Computed values

Within r2SCAN ΔSCF on r2SCAN+rVV10 geometries, an O atom (bonded to C, and to Hf of the surface) of intact adsorbed CO2 on (001) facet of monoclinic-phase HfO2, fluorinated to 7.6 bridging F per nm² (areal coverage of 0.95 per square nanometer) (remark: its lab check passed, but had no case like this; one of several forms of this termination; the surface is metastable, as it has a lower form) is found to have a binding energy E_b of the oxygen 1s level with respect to the vacuum level of the surface without adsorbates (calibrated to one measured line) of 541.12 eV, an O 1s BE shift from the substrate signal of 4.68 eV, an initial-state contribution to the O 1s core-level shift relative to the substrate peak of 2.65 eV and a ΔBE_final(O 1s) vs. substrate peak of 2.03 eV. The reaction NH3(g) → N(surface) + 3/2 H2(g) on N-covered Mo(211) at a coverage of 4.1 N atoms/nm², starting from the clean surface (surface unit cell of 0.97 nm²) was studied in rev-vdW-DF2//r2SCAN+rVV10 (remark: r2SCAN+rVV10 missed its lab check; a rebuilt layer, which a real surface needn't reach; r2SCAN+rVV10's magnetism here may be an artefact), where its average reaction energy from zero to this coverage equals -0.74 eV. the fifth transition state in the aqueous cleavage of the Si-O bond of Si(OH)3-OSi(CH3)3 (a cluster model of a silylated oxide or low-k film) by H3PO4 (3 further explicit waters, etchant at 1 mol/L, associative path; at this point: Si-O breaks) was studied in ωB97M-V/SMD//B3LYP-D4, where its WBI(Si–O_leaving) equals 0.23, its IAO-derived charge of the silicon center equals 1.91 e and its IAO charge q(O) of the leaving atom equals -0.85 e. Within DFT (r2SCAN), an O atom (of a hydroxyl; neighbours In at 2.11 Å (which has 5 O), In at 2.46 Å (6 O), In at 2.51 Å (5 O); H at 0.977 Å; 0.98 Å from the defect) at interstitial H (charge -1; as a hydroxyl; nearest metals In at 2.6 Å, Ga at 2.8 Å, In at 2.9 Å, Ga at 3.0 Å and In at 3.1 Å) in In-Ga-Zn oxide (amorphous, 2:3:1 metal atomic ratio) (remark: such values missed their lab check; a learned potential made the glass; metals trap two of the electrons, and in HSE06 such forms are almost never as stable as charge +1; includes a lasting rearrangement of the glass; the sign means little, as η is near 1) is found to have a ¹⁷O quadrupole coupling constant (C_Q) of -5.16 MHz and an EFG asymmetry parameter η of 0.99.